Simulation summary

We ran transition-state theory on ωB97M-V//r²SCAN+rVV10 on the reaction GaCl3(g) + H* → GaCl2* + HCl(g) (exchange with a surface group; the two bonds swap partners) at a surface Si atom on hydrogen-passivated silicon (111) surface (1.15 nm² surface cell) (remark: not checked against measurements) and found that its log10 of the rate constant of crossing the barrier in s⁻¹ (from the adsorbed state, 800 °C) is 5.7 and its log10 of the rate constant of crossing the barrier in s⁻¹ (from the adsorbed state, 1000 °C) is 6.9.
When the reaction PH3(g) → PH2* + H* (dissociative adsorption; PH2 goes to the Si atom and H to the Ge atom) at neighbouring atoms of two dimers in one row (bare Si and bare Ge) on clean Si(001)-(2×1) surface (2.36 nm² surface cell) is calculated with transition-state theory on r²SCAN+rVV10 (remark: this method missed its lab check on barriers; a state with two lone dangling bonds may have a lower, spin-polarized form), the log10 of the rate constant of crossing the barrier in s⁻¹ (from the adsorbed state, 400 °C) is 8.8, the log10 of the rate constant of crossing the barrier in s⁻¹ (from the adsorbed state, 600 °C) is 9.7, the log10 of the rate constant of crossing the barrier in s⁻¹ (from the adsorbed state, 800 °C) is 10.2 and the log10 of the rate constant of crossing the barrier in s⁻¹ (from the adsorbed state, 1000 °C) is 10.6.